Computed values

* HfP₂S₈ in #118: r²SCAN+rVV10 number of electrons in occupied 5d states per Hf atom 2.7, number of electrons in occupied 3p states per P atom 2.8, number of electrons in occupied 3p states per S atom 4.4, occupied S 3p band centre relative to the VBM -3.02 eV
* Sn₂Pd₈Mn in #71: r2SCAN number of electrons in occupied 3d states per Mn atom 5.4, DOS-weighted average of E − E_F over occupied Mn 3d states -3.05 eV, number of electrons in occupied 4d states per Pd atom 9.4, DOS-weighted average of E − E_F over occupied Pd 4d states -2.78 eV, number of electrons in occupied 5s states per Sn atom 1.3, DOS-weighted average of E − E_F over occupied Sn 5s states -8.10 eV
* Sn₂TlCl₆ in #12: r²SCAN+rVV10 number of electrons in occupied 6s states per Tl atom 2.0, DOS-weighted average of E − E_F over occupied Tl 6s states -3.88 eV, number of electrons in occupied 6p states per Tl atom 0.7, number of electrons in occupied 5s states per Sn atom 1.7, DOS-weighted average of E − E_F over occupied Sn 5s states -5.58 eV, number of electrons in occupied 5p states per Sn atom 1.5
* Pd₅YAs in #123: r2SCAN number of electrons in occupied 4p states per As atom 3.5, DOS-weighted average of E − E_F over occupied As 4p states -4.99 eV
* CdAg₆F₁₂ in #148: r2SCAN number of electrons in occupied 4d states per Ag atom 9.5, DOS-weighted average of E − E_F over occupied Ag 4d states -2.24 eV, number of electrons in occupied 4d states per Cd atom 9.9, DOS-weighted average of E − E_F over occupied Cd 4d states -6.26 eV, number of electrons in occupied 2p states per F atom 5.7, DOS-weighted average of E − E_F over occupied F 2p states -3.86 eV
* ordered Mg₀.₇₅Cd₀.₂₅Te in #115: r²SCAN+rVV10 number of electrons in occupied 4d states per Cd atom 10, occupied Cd 4d band centre relative to the VBM -7.86 eV, number of electrons in occupied 5s states per Te atom 1.9, occupied Te 5s band centre relative to the VBM -10.20 eV, number of electrons in occupied 5p states per Te atom 5.3, occupied Te 5p band centre relative to the VBM -1.57 eV
* Sn₄Zn₂Au in #166: r2SCAN number of electrons in occupied 5d states per Au atom 9.6, DOS-weighted average of E − E_F over occupied Au 5d states -5.45 eV, number of electrons in occupied 3d states per Zn atom 10, DOS-weighted average of E − E_F over occupied Zn 3d states -7.87 eV, number of electrons in occupied 5s states per Sn atom 1.7, DOS-weighted average of E − E_F over occupied Sn 5s states -7.02 eV
* Ti₂RhTe₄ in #12: r2SCAN number of electrons in occupied 4d states per Rh atom 8.4, DOS-weighted average of E − E_F over occupied Rh 4d states -2.70 eV, number of electrons in occupied 3d states per Ti atom 2.9, DOS-weighted average of E − E_F over occupied Ti 3d states -1.98 eV, number of electrons in occupied 5s states per Te atom 1.8, DOS-weighted average of E − E_F over occupied Te 5s states -11.87 eV
* CuRhNiFe in #216: r2SCAN number of electrons in occupied 3d states per Cu atom 9.7, DOS-weighted average of E − E_F over occupied Cu 3d states -2.53 eV
* C₄H₅NO₃ in #19: r²SCAN+rVV10 number of electrons in occupied 2p states per C atom 2.5, occupied C 2p band centre relative to the VBM -4.91 eV, number of electrons in occupied 1s states per H atom 0.6, occupied H 1s band centre relative to the VBM -5.17 eV, number of electrons in occupied 2p states per O atom 4.6, occupied O 2p band centre relative to the VBM -3.28 eV
* TbAg2Si2 in I4/mmm: r2SCAN number of electrons in occupied 5d states per Tb atom 2.3, DOS-weighted average of E − E_F over occupied Tb 5d states -2.84 eV, number of electrons in occupied 4d states per Ag atom 9.7, DOS-weighted average of E − E_F over occupied Ag 4d states -5.86 eV, number of electrons in occupied 3p states per Si atom 3.2, DOS-weighted average of E − E_F over occupied Si 3p states -3.68 eV
* Rh₃FeZn₂O₈ in #166: r²SCAN+U number of electrons in occupied 3d states per Zn atom 9.9, occupied Zn 3d band centre relative to the VBM -5.96 eV, number of electrons in occupied 3d states per Fe atom 5.7, occupied Fe 3d band centre relative to the VBM -6.87 eV, number of electrons in occupied 4d states per Rh atom 7.3, occupied Rh 4d band centre relative to the VBM -2.37 eV
* Co₃Cu₃Te₈ in #166: r2SCAN number of electrons in occupied 3d states per Cu atom 9.7, DOS-weighted average of E − E_F over occupied Cu 3d states -3.18 eV, number of electrons in occupied 3d states per Co atom 8.0, DOS-weighted average of E − E_F over occupied Co 3d states -1.82 eV, number of electrons in occupied 5s states per Te atom 1.8, DOS-weighted average of E − E_F over occupied Te 5s states -11.76 eV
* Fr2NaAl3F12 in R-3m: r2SCAN number of electrons in occupied 3p states per Al atom 0.5, occupied Al 3p band centre relative to the VBM -3.49 eV, number of electrons in occupied 2p states per F atom 5.7, occupied F 2p band centre relative to the VBM -1.71 eV
* NiMn2Fe3(PO4)6 in P1: r²SCAN+U number of electrons in occupied 3p states per P atom 1.0, occupied P 3p band centre relative to the VBM -5.30 eV, number of electrons in occupied 2p states per O atom 5.1, occupied O 2p band centre relative to the VBM -3.15 eV
* PaCs₂At₆ in #225: r²SCAN+rVV10 number of electrons in occupied 5p states per Cs atom 6.0, occupied Cs 5p band centre relative to the VBM -9.04 eV, number of electrons in occupied 6d states per Pa atom 2.5, occupied Pa 6d band centre relative to the VBM -3.74 eV, number of electrons in occupied 5f states per Pa atom 1.9, occupied Pa 5f band centre relative to the VBM -0.78 eV